| Formula | Space group | System | Theory | Remark | Lowest optical phonon at the zone centre (negative if imaginary) [cm⁻¹] |
|---|---|---|---|---|---|
| TiO₂ (titanium oxide) | Pnma | applied [100]–[001] shear of +0.75% | GFN1-xTB (tight binding) | doubtful: it relaxed to a cell whose proportions differ from the given one's by over 8% | 16.69 |